Ga-Zn-O in the amorphous phase (Ga:Zn at. ratio 1:5), O atom (bonded to 1 Ga and 2 Zn; 1.76 Å from the defect) at interstitial H (charge +1; as a hydroxyl; nearest metals Zn at 2.3 Å, Zn at 2.4 Å, Zn at 2.5 Å, Zn at 2.7 Å and Zn at 3.0 Å)
functional: LAK on r2SCAN geometries
remark: such values missed their lab check; a learned potential made the glass
NQCC C_Q for ¹⁷O: -3.71 MHz

non-crystalline Al2O3 with 7.2 surface OH groups per square nanometer, tricarbonyl(trimethylenemethane)ruthenium adsorbed on a full inhibitor layer of bis(dimethylamino)dimethylsilane (bound by SiMe2(NMe2)2 + H* → SiC4H12N* + C2H7N; 1.8 per nm²), less one molecule per cell,, 1.11 nm² periodic slab, gas held at 10 Pa
functional: transition-state theory on r2SCAN+rVV10
remark: not checked against measurements; one patch of a glass that a learned potential made; the slab has a lower form; with estimated vibrations
lg θ_eq for molecular adsorption at 250 °C, with no reactions considered: -6.7

α-cristobalite SiO2(101) with 4.9 single silanols per nm², C atom (in C3H8AlO2; bonded to H, O and 2 C) of the adsorbed product of the step O-AlMe(OiPr)* + H2O → O-Al(OH)(OiPr)* + CH4 (earlier: AlMe2(OiPr) monomer binds at O-H and loses Me as CH4), coverage 0.61 per nm²
functional: PBEsol ΔSCF on r2SCAN+rVV10 geometries
remark: not checked against measurements; the product may have lower forms
ΔBE(C 1s) vs. C bonded to H, O and 2 C in AlMe2(OiPr)(g): -0.20 eV

bare Ru(0001), reaction Ru(dmpd)2 → C14H21Ru* + H* (by C-H scission; Ru(dmpd)2 = bis(2,4-dimethylpentadienyl)ruthenium) at a full inhibitor layer of butanethiol (bound by BuSH → C4H9S* + ½ H2; 5.7 per nm²), less one molecule per cell,, 1.57 nm² cell, gas at 10 Pa
functional: transition-state theory on rev-vdW-DF2//r2SCAN+rVV10
remark: not checked against measurements; an unconfirmed saddle; with estimated vibrations
Arrhenius parameter E_a for the rate constant from the adsorbed state at 250 °C: 2.92 eV
log10 of the surface reaction rate constant relative to the adsorbed state, k in s⁻¹, T = 250 °C: -15.8
log10 γ (γ = reaction probability per collision) at 250 °C: -30.3

clean (110) surface of molybdenum, surface Mo atom (bonded to 10 Mo, and to O and C of the adsorbate; 0.1 Å above the adsorbate-free surface's top heavy atom; one of 3 alike) beside intact adsorbed Mo(CO)6, adsorption density 0.89 nm⁻²
functional: r2SCAN ΔSCF on r2SCAN+rVV10 geometries
remark: its lab check passed, but had no case like this; partly dissociated, with a bond stretched by over 18%
molybdenum 3d5/2 electron binding energy below the Fermi level after calibration against a single experimental peak: 227.97 eV
Mo 3d5/2 BE shift from the substrate signal: 0.08 eV
Mo 3d5/2 BE shift from the substrate line (initial-state part only): 0.19 eV
final-state component of the Mo 3d5/2 CLS (referenced to the substrate line): -0.11 eV

gas-phase reaction Mo(cyclo[CH2CHCHCHCHCHCH])(CO)2 + HOSiH2OSiH2OH → MoH(cyclo[CH2CHCHCHCHCHCH])(OSiH2OSiH2OH)(CO)2, second reactant: a molecular model of a pair of neighbouring silanols; surface modeled: silica
functional: ωB97M-V//ωB97X-D3(BJ)
κ_Eck at 100 °C for the highest-lying TS: 1
κ_Eck at 200 °C for the highest-lying TS: 1
κ_Eck at 300 °C for the highest-lying TS: 1
κ_Eck at 400 °C for the highest-lying TS: 1

C-site Si near the boundary between SiO2 and polar-face 4H-SiC, 1.1 Å into the 4H-SiC from interface 1, the Si face, (0001), of 4H-SiC against SiO2, at a site bonded to 4 Si, Fermi level at the VBM of 4H-SiC, against Si and graphite
functional: DFT-r2SCAN
remark: one site in one model; not checked against measurements
formation energy (q = +2): 4.09 eV
formation energy (q = +1): 3.42 eV
formation energy (q = 0): 3.34 eV

scandium-doped wurtzite AlN (20.8% of cation sites), no applied stress, one quasirandom Al38Sc10N48 supercell, single-domain homogeneous reversal by way of the h-BN-type structure
functional: HSE06 on r2SCAN+rVV10 geometries
computed E_g (at the transition state): 3.43 eV

reaction Ti(CH3CH(CH3)OH)(CH3CH(CH3)O)2(NH)* → Ti(CH3CH(CH3)O)2(NH)* + CH3CH(CH3)OH* on N/Ti-terminated TiN(100)
functional: RPBE//rev-vdW-DF2
remark: this method puts whole depositions too far uphill
reaction energy at infinite separation of the adsorbed species: -0.08 eV

aluminium nitride [P6_3mc, #186], primary N recoil, WZ, 4 bonds to Al, 192-atom cell, 0 K, knock-on ≈3° off [10-10], 59° from head-on with a bonded atom, impact parameter b = 0.5 Å to Al 3.6 Å ahead, E_PKA = 15.7 eV, single run
functional: HSE06 on r2SCAN geometries
remark: not checked against measurements
trajectory maximum of E_pot − E_pot(perfect crystal): 13.43 eV

initially bare Si(100), with buckled dimers (p(2×2)), then modified (added Cl: 1.7 per nm²), recoil ejection of SiCl from the surface, kick along the outward normal to the group SiCl as a whole, which has 3 Si-Si bonds to the surface and whose Si lies 1.93 Å below the highest atom, 1.18 nm² cell at 0 K
functional: HSE06 on r2SCAN geometries
remark: the same calculation in r2SCAN missed its lab check on differences between elements' cohesive energies
E_removal (neutral SiCl to infinite separation, unrelaxed): 6.20 eV

a-InGaZnO (In:Ga:Zn = 2:2:1), Zn atom (neighbours O at 1.94, 2.00, 2.03, 2.07 and 2.12 Å; nearest metal Ga at 2.72 Å; 3.64 Å from the defect) at interstitial H (charge 0; as H on metal; nearest metals Zn at 1.7 Å, Ga at 1.9 Å, In at 2.9 Å, Ga at 3.1 Å and In at 3.1 Å)
functional: HSE06 on r2SCAN geometries
remark: a learned potential made the glass; the structure isn't a minimum in HSE06; this form is never the stable one in HSE06
s contribution to the local spin moment in the PAW sphere: -0.001 electrons
p-orbital spin population in the atom's PAW sphere: 0.000 electrons
atomic d spin population ρ_d within the PAW radius: 0.006 electrons

gas-phase ion-pair formation e⁻ + LaCl2(NMe2) → LaCl2⁺ + NMe2⁻ + e⁻
functional: PBE0-D3(BJ)//ωB97X-D3(BJ)
remark: not checked against measurements
thermochemical threshold E_th(0 K): 9.14 eV

CoSi2 [Fm-3m], free-standing 1.84 nm thick (111) film, 18 atomic layers, both faces Si-terminated and cut 0.77 Å above the next Co layer, with 8.2 O atoms/nm² adsorbed in an ordered layer on the top face, 300 K, current along [10-1]
functional: PBEsol on rescaled r2SCAN geometries
remark: not checked against measurements
ballistic conductance per unit width for a Fermi level shift of -0.2 eV: 17.9 G₀/nm
ballistic conductance per unit width for a Fermi level shift of -0.1 eV: 16.9 G₀/nm
ballistic conductance per unit width for a Fermi level shift of +0.1 eV: 16.3 G₀/nm
ballistic conductance per unit width for a Fermi level shift of +0.2 eV: 15.0 G₀/nm

reaction IrCp(CO)2(g) + 9/4 H2(g) → Ir(s) + 3/4 CpH(g) + 2 CO(g) + 5/4 CH4(g)
functional: r2SCAN+rVV10//rev-vdW-DF2
remark: this method missed its lab check, putting depositions too far uphill
reaction energy from total electronic energies: -0.41 eV
Δ_rG at 200 °C, p_i = 1 bar for every gas: -0.87 eV
Δ_rG at 300 °C, p_i = 1 bar for every gas: -1.02 eV
Δ_rG at 400 °C, p_i = 1 bar for every gas: -1.15 eV

solid-phase Al(C2H7N)H3 (with C2H7N given by the SMILES CNC), P21/c molecular crystal with 4 formula units in the primitive unit cell
functional: r2SCAN+rVV10//rev-vdW-DF2
remark: the same calculation in rev-vdW-DF2 missed its lab check on differences between like compounds; melting and decomposition are ignored
log10(p_vap/Pa) at 25 °C: -0.7
log10(p_vap/Pa) at 75 °C: 1.5
log10(p_vap/Pa) at 125 °C: 3.1
T_sub at a vapor pressure of 1 Torr: 367 K

TaC [Fm-3m], Cl trapped at a vacancy of C, Cl next to 6 Ta and 12 C
functional: DFT-r2SCAN
minimum Cl-Ta distance: 2.51 Å
minimum Cl-C distance: 3.15 Å
off-center displacement of Cl from the vacancy at the nearest ideal C site: 0.00 Å

α-Si3N4 [P31c], Pd on Si's site, on the 6c site with 4 N neighbours at a mean 1.74 Å
functional: DFT-r2SCAN
remark: this charge state isn't settled
Pd–N nearest-neighbour bond length for charge 0: 1.92 Å
Pd dopant offset from the lattice site at q = 0: 0.30 Å
Pd–N nearest-neighbour bond length for charge -1: 1.98 Å
Pd dopant offset from the lattice site at q = -1: 0.36 Å
Pd–N nearest-neighbour bond length for charge -2: 2.04 Å
Pd dopant offset from the lattice site at q = -2: 0.35 Å

ceria (ceric oxide), gallium atom occupying a cerium lattice site
functional: G0W0@r2SCAN + r2SCAN relaxation energies
remark: r2SCAN misplaces the host's 4f levels; the host's gap may be too narrow; the carriers probably lie mostly on the host's atoms; not converged with the cell's size; not checked against measurements
(2+/+) level relative to the valence band maximum: 0.76 eV

gas-phase negative ion formation via e⁻ + WCl5(OH2) → WCl4(OH2)⁻ + Cl
functional: PBE0-D3(BJ)//ωB97X-D3(BJ)
remark: not checked against measurements
thermochemical threshold E_th(0 K): 0.60 eV

Re(0001) with 1.0 Cl per nm² on its terrace, etch step *ReCl4 + *Cl → ReCl5(g) (the Re is an adatom, and takes Cl from the terrace), 1.05 nm² cell
functional: r2SCAN+rVV10
remark: not checked against measurements; the open-shell product is less sure
reaction energy to the separated products: 6.45 eV

gaseous PtF6, p = 10 Pa, p(N2) = 100 Pa
functional: unimolecular rate theory on r2SCAN-D4//PBE0-D3(BJ)
remark: the same calculation in ωB97M-V missed its lab check on main-group rates; spin-orbit coupling is treated only roughly
log10 of an upper bound on the total one-step unimolecular decomposition rate in s⁻¹ at 100 °C: -19.2
log10 of an upper bound on the total one-step unimolecular decomposition rate in s⁻¹ at 200 °C: -11.3
log10 of an upper bound on the total one-step unimolecular decomposition rate in s⁻¹ at 300 °C: -6.4
log10 of an upper bound on the total one-step unimolecular decomposition rate in s⁻¹ at 400 °C: -3.2
temperature at which the upper bound on the total single-step unimolecular decomposition rate constant reaches 0.01 s⁻¹: 450 °C

low-density a-InGaZnO4 (ρ = 4.75 g/cm³), O atom (bonded to 2 Ga and 1 Zn; 2.64 Å from the defect) at an O vacancy (charge +2; the missing O was bonded to 1 In, 1 Ga and 1 Zn; nearest metals Zn at 1.9 Å, In at 2.2 Å, Ga at 2.5 Å, Ga at 3.2 Å and Ga at 3.3 Å)
functional: HSE06 on r2SCAN geometries
remark: such values missed their lab check; a learned potential made the glass
NQCC C_Q for ¹⁷O: 5.65 MHz

Ge-doped tetragonal Hf0.5Zr0.5O2 (P42/nmc) with 18.8% of the cation sites substituted, cell and ions relaxed to zero stress, single Hf13Zr13Ge6O64 SQS cell
functional: DFT (LDA)
remark: the same calculation in r2SCAN+rVV10 missed its lab check; the polar phase is strongly distorted; the tetragonal cell is distorted, and is tetragonal only on average
energy difference from the polar Pca2_1 phase, E − E(Pca2_1): -40.4 meV per formula unit

aqueous conversion of [Co(C6H5O7)(OH)(H2O)2]²⁻ (octahedral, quartet, ligand bound by 1 alcohol OH and 2 carboxyl O, protonated at coordinated alcohol O) to [Co(C6H5O7)(OH)(H2O)]²⁻ (trigonal bipyramidal, quartet, ligand bound by 1 alcohol OH and 2 carboxyl O, protonated at coordinated alcohol O), balanced by liquid water; ligand, in any protonation state: citrate
functional: ωB97M-V/SMD//B3LYP-D4 with 12 explicit outer waters and a learned potential's vibrations
remark: not checked against measurements; unsure by about 10 kJ/mol
standard Gibbs energy difference (products − reactants) at 25 °C: 3.0 kJ/mol

4H-carborundum, rhodium atom occupying a silicon lattice site, 4H polytype, Si(h) site, q = +1, no phonon-carrier scattering, defect concentration 1×10²⁰ cm⁻³, directionally averaged
functional: r2SCAN + T-matrix and Boltzmann transport
remark: this method missed its lab check on dopants that give free carriers
LTC at 300 K with the defect modelled solely by its mass difference ΔM: 183 W m-1 K-1

interstitial O in amorphous In-Zn oxide (In:Zn = 1:3), at a site where it rests at charge 0 as a peroxide ion, with O bonded to Zn at 1.99 Å, In at 2.20 Å, In at 2.52 Å, and O bonded to Zn at 1.95 Å, In at 2.14 Å
functional: HISS
remark: a learned potential made the glass; not checked against measurements, and a related check on crystals missed; one site in one model
(0/2-) level's depth below the conduction band minimum: 0.79 eV
(0/2-) level relative to the valence band maximum: 2.24 eV

chlorinated m-HfO2(-111) (2.3 terminal Cl/nm², 6.9 bridging Cl/nm²), MoCl5 adsorbed, supercell area of 1.31 nm²
functional: transition-state theory on r2SCAN+rVV10
remark: not checked against measurements; includes the strain of a crowded layer
Arrhenius E_des for intact molecular desorption at 250 °C: 0.46 eV
log10 of the frequency factor for molecular desorption in s⁻¹ at 250 °C: 17.2
log10 of the molecular desorption rate constant in s⁻¹ at 150 °C: 11.6
log10 of the molecular desorption rate constant in s⁻¹ at 250 °C: 12.7

gaseous ZnHBr⁺, doublet, cation of: bromohydridozinc
functional: ωB97X-D3(BJ)
r(Zn-H): 1.510 Å
r(Zn-Br): 2.454 Å
∠Br–Zn–H: 180 deg

wurtzite GaN with Sc on 12.5% of the cation sites, stress-free, one quasi-random Ga42Sc6N48 cell
functional: r2SCAN+rVV10
remark: not checked against measurements
low-frequency dielectric constant for E ⊥ c, clamped cell: 9.98
static dielectric constant parallel to c at constant strain, ε_∥^S: 11.38

LaRh2B2C [I4/mmm, #139], r²SCAN geometry
functional: HSE06 + Boltzmann transport with a constant mean free path
remark: not checked against measurements
transverse orbital magnetoresistance Δρ/ρ at Bλ = 100 T nm (averaged over three axes): 1.1 %
transverse orbital magnetoresistance Δρ/ρ at Bλ = 1000 T nm (averaged over three axes): 28 %
longitudinal orbital magnetoresistance Δρ/ρ at Bℓ = 100 T nm, averaged over three axes: 0.22 %
longitudinal orbital magnetoresistance Δρ/ρ at Bℓ = 1000 T nm, averaged over three axes: 7.0 %

gas-phase negative ion formation via e⁻ + C6F14 → CF3CF2CFCF2CF2CF3⁻ + F, parent molecule: perfluorohexane
functional: r2SCAN-D4//ωB97X-D3(BJ)
remark: not checked against measurements
thermochemical threshold E_th(0 K): 1.99 eV